Calculated properties

compound; space group; system; method; remark; result
θ-Al2O3; C2/m; Hf on Al's site next to a vacancy of Al, charge -1, spin 1/2, on the Al site with 4 O at a mean 1.77 Å and the Al site with 6 O at a mean 1.93 Å, about Cs symmetry; r2SCAN on HSE06 geometries; -; "total spin-up minus spin-down population of the Al atoms -0.01 electrons; total spin-up minus spin-down population of the Hf atoms 0.00 electrons; total spin-up minus spin-down population of the O atoms 1.01 electrons"
dissociative electron attachment to gas-phase OsOF4 yielding OsF4⁻ + O; -; -; CCSD(T)//ωB97X-D3(BJ); "not checked against measurements; some of this molecule's thresholds have a large triples correction"; minimum energy thermochemically required for the reaction at 0 K 0.70 eV
perovskite BaTiO3 with 2 K for Ba and 2 Nb for Ti per 8 formula units; -; one SQS cell, no residual stress, Cm, pseudocubic axes a ≤ b ≤ c, single domain, 0 K, strain held fixed; DFT-LDA; "the same calculation in r2SCAN+rVV10 missed its lab check; seems to include a switch that may be irreversible; the cell is polar, so this may be a frozen ferroelectric's response"; "large-signal permittivity along b over ±1 MV/cm 196; induced polarization along b at 1 MV/cm (stiffer sense) 7.63 μC/cm2; stored energy density at 1 MV/cm along the b axis for the stiffer field polarity 3.55 J/cm³; b-axis polarization induced by a 1 MV/cm field of the softer polarity 26.96 μC/cm2; energy storage density at 1 MV/cm along b, in the softer direction 7.77 J/cm³"
diamond-cubic Ge; Fd-3m; Bi on Ge's site next to a vacancy of Ge, in its lowest form at each charge; HSE; the spin is unsure; "relaxation volume for q = -1, E_F at the VBM -4.8 Å^3; relaxation volume in charge state -1 with the Fermi level at the conduction band minimum -12.9 Å^3; dE_f/dε_∥ ((001) biaxial strain, tension positive, charge state -1, E_F = E_VBM) 28 meV/%; strain derivative of the defect formation energy for uniaxial stress along [110] (tensile strain positive), charge state -1, E_F at the VBM, minimum over defect orientations 4 meV/%; maximum strain derivative of the defect formation energy over orientations, uniaxial tension along [110], charge state -1, Fermi level at the VBM 23 meV/%"
β-Ga2O3 (C2/m) with Pb on 8.33% of the Ga sites (3.2×10²¹ cm⁻³); -; periodic array of neutral dopants, site beside 6 O, at the undoped r2SCAN lattice, site symmetry m, no spin-orbit coupling; TASK on r2SCAN geometries; "not checked against measurements; its carriers are neither clearly free nor bound"; "total magnetic moment per dopant 0.98 μB; local magnetization on Pb 0.37 μB; magnetization on the sites adjacent to Pb 0.61 μB"
β-Si3N4(0001) with a density of 6.0 nm⁻² Cl and 6.0 nm⁻² NH; -; recoil ejection of SiCl from the surface, T = 0 K, supercell area 1.50 nm², outward normal recoil of the whole SiCl species, with its Si atom 1.80 Å deeper than the topmost atom and 3 Si–N bonds to the surface; r²SCAN; -; "average Si-N bond length to the surface before the kick 1.71 Å; Si-Cl bond length within the group before the kick 2.07 Å; group Bader charge q_Bader before recoil 2.28 e; Bader charge on the kicked Si atom before the kick 3.04 e; average QTAIM charge of the N atoms directly bonded to it before the impulse -2.21 e"
CH2CH2I on F-precovered Ru(0001) (11.8 F/nm²); -; A = 1.02 nm²; optB88-vdW//rev-vdW-DF2; the same calculation in rev-vdW-DF2 missed its lab check on clean surfaces; formation energy relative to CH4(g), HI(g) and H2(g) 1.56 eV
hexagonal La2O3; -; H_i–Ge_La pair, charge +1, spin 1/2, about Cs symmetry, nucleus: Ge with 4 O at 1.86 to 1.93 Å, part of the defect and with the most spin; r2SCAN on HSE06 geometries; "this charge is never the stable one; the isotropic part lacks core polarization"; "isotropic hyperfine coupling A_iso of the ⁷³Ge nucleus -565 MHz; ⁷³Ge dipolar hyperfine constant T (A∥ = a_iso + 2T) -12.1 MHz"
reaction of Co(CH2CHCH2)(CO)3(g) with 9/2 O2(g) to give Co(s), 6 CO2(g) and 5/2 H2(g); -; -; rev-vdW-DF2; this method missed its lab check, putting depositions too far uphill; "E_elec(products) − E_elec(reactants) -18.98 eV; reaction free energy at 200 °C with each gas at 1 bar -20.62 eV; reaction free energy at 300 °C with each gas at 1 bar -20.90 eV; reaction free energy at 400 °C with each gas at 1 bar -21.19 eV"
Pd/Rh(111) (single adatom); -; unreacted with the surface; r2SCAN+rVV10; "this method missed its lab check; the slab's magnetism may be an artefact"; adatom binding energy E_b, free-atom reference (positive = bound) 3.71 eV
bare ZrN(100); -; ordered monolayer of the phosphonic acid C6H7O3P (R-PO(OH)2 → RPO3H* + ½ H2, R = phenyl), 3.18 molecules per nm², 1 per cell; rev-vdW-DF2; not checked against measurements; "energy change per molecule on reaction of the gas with the uncoated surface (negative if energy is released) -4.13 eV; SAM formation energy per area vs the unfunctionalized surface and gas-phase precursor (favorable when negative) -13.1 eV/nm²; substrate workfunction (WF) before SAM deposition 2.73 eV"
α-cristobalite SiO2(101) with 4.9 single silanols per nm²; -; "band of the Si-O stretch of OH bonded to Si (mixed with the motion of the slab's own bonds; the higher in wavenumber of 2 such; 2 modes per cell) at the reacting site after the step O-Ru(C5H5)* + HCOOH → O-Ru(O2CH)* + CpH (earlier: RuCp2 binds at O-H and loses Cp as CpH), 1.6 nm² cell"; r2SCAN+rVV10; the product may have lower forms; "average interatomic distance in the bonds that stretch 1.616 Å; interatomic force constant along the bond axis, from the Cartesian Hessian 29.0 eV/Å²; relative contribution of the named vibration to the band 65 %"
bare Pt(111); -; reaction CCTBA → CO* + C11H10Co2O5* (dissociative adsorption), 1.07 nm² cell; rev-vdW-DF2//r2SCAN+rVV10; "r2SCAN+rVV10 missed its lab check on barriers; its electronic state is in doubt"; "activation energy from the adsorbed state 0.27 eV; E_TS relative to separated reactants -2.05 eV; activation energy of the reverse reaction 0.55 eV; maximum uphill energy along the reaction pathway, from any state to any later one 0.27 eV"
isolated slab of 6 cation layers cleaved from bulk rutile TiO2 (P42/mnm) along the (101) plane; -; 2×1 (50 Å²), 1×[O ⟶ 2 Cl] on each face; one-shot HSE06 on r2SCAN+rVV10 orbitals and geometries; "not checked against measurements; one-shot gaps come out too wide in this compound; the k-mesh can miss a band edge"; bulk-referenced electron affinity (average of the two surfaces) 4.98 eV
TS of the protolysis TaHI4(g) + H2(g) → TaH2I3(g) + HI(g); -; on the singlet potential energy surface; ωB97X-D3(BJ); -; "magnitude of ν_imag 568 cm⁻¹; Hirshfeld fragment charge (first reactant) 0.02 e"
Mo(110)-(2×1) with 0.5 ML of O in threefold hollow sites; -; "C atom (in C11H19O2; bonded to 4 C; one of 2 alike) of reacted 2,2,6,6-tetramethyl-3,5-heptanedione (enol) (split into C11H19O2 (on Mo) and H (on O)), adsorbate coverage of 0.55 per nm²"; r2SCAN on r2SCAN+rVV10 geometries; other products may be lower; "ground-state Bader charge of C 0.10 e; Bader charge on C in the core-hole state, including the charge of the hole -0.98 e; extra electrons in the adsorbate's Bader volumes with the core hole relative to the ground state (overestimate of charge transfer) 0.56; initial-state ΔBE(C 1s) range across like atoms (max − min) 0.06 eV"